First-principles data

At the r2SCAN level, PdAu₂ (Immm) shows a ΔHf of -0.10 eV per atom.